DFT results

Crystal & System & Theory & Remark & Peak cross-section of the O K-edge absorption (1st of 4 peaks) [Mb] & Peak cross-section of the O K-edge absorption (2nd of 4 peaks) [Mb] & Peak cross-section of the O K-edge absorption (3rd of 4 peaks) [Mb] & Peak cross-section of the O K-edge absorption (4th of 4 peaks) [Mb] \\
\hline
a-InGaZnO (In:Ga:Zn = 5:1:3) & O atom (neighbours Zn at 1.92 Å (which has 4 O), In at 2.03 Å (5 O), In at 2.07 Å (6 O)), lower-energy rearrangement of defect-free quenched sample 6, with a broadening of 1 eV, photon energies calibrated to the peak measured for ZnO & r²SCAN with a full core hole & not checked against measurements; a learned potential made the glass & 0.90 & 0.69 & 0.55 & 0.44 \\